Computed values

Q: What does DFT (r2SCAN) give for the (10-10) surface plane of CaRu<sub>2</sub>Be<sub>3</sub> [P6/mmm]?
A: The surface energy is 1.67 J/m2.

Q: What does DFT (r2SCAN) give for the (0001) surface plane of AgAlTi<sub>2</sub>O<sub>6</sub> [R-3]?
A: The surface energy is 0.61 J/m2.

Task: estimate the r²SCAN+rVV10 result for the (100) surface plane of LuNi<sub>4</sub>Cd [F-43m] (NSP calculation).
Answer: surface energy 2.36 J/m2

Q: What does r²SCAN+rVV10 give for the (10-12) surface of SrCuSi [P63/mmc]?
A: The surface energy is 0.98 J/m2.

Task: estimate the DFT (PBE) result for the (112) surface plane of Ca<sub>5</sub>Au<sub>3</sub> [I4/mcm].
Answer: surface energy 0.59 J/m2

Q: What does r²SCAN+rVV10 give for the (10-10) surface plane of V<sub>2</sub>CN [P6<sub>3</sub>/mmc]?
A: The surface energy is 3.23 J/m2.

Q: What does DFT (r2SCAN) give for the (311) surface of ZrCuAu2 [Fm-3m]?
A: The surface energy is 1.46 J/m2.

Q: What does r²SCAN+rVV10 give for the (121) surface plane of Ba<sub>3</sub>SnO [Imma]?
A: The surface energy is 0.64 J/m2.

Q: What does r²SCAN+D4 give for the (0001) surface of YBiO3 [R-3]?
A: The surface energy is 0.19 J/m2.

Task: estimate the r²SCAN+rVV10 result for the (001) surface plane of TiPd [P4/mmm].
Answer: surface energy 2.31 J/m2

Q: What does DFT (r2SCAN) give for the (10-12) surface plane of AcPdAs [P6<sub>3</sub>/mmc]?
A: The surface energy is 0.93 J/m2.

Q: What does DFT (r2SCAN) give for the (010) surface plane of AlMo<sub>6</sub>S<sub>8</sub> [P1]?
A: The surface energy is 0.67 J/m2.